First-principles data

compound; space group; system; theory; result
Na₂CaH₂Cl₂; P4/mmm, No. 123; -; LDA; heat of formation -1.32 eV atom⁻¹
HfTi₂VSi₄; Pmmm, No. 47; -; PET-OMat-S (machine-learned potential); lowest zone-center optical phonon frequency (negative if imaginary) -38.69 cm^-1
Ta₃NbO₁₀; Amm2, No. 38; +1.6% biaxial strain in the (001) plane; PBEsol; atomic volume 17.6 Å^3/atom
HfSnO₄; Cmmm, No. 65; +3% uniaxial strain along [100]; GW (G0W0@PBE); computed minimum direct band gap 3.453 eV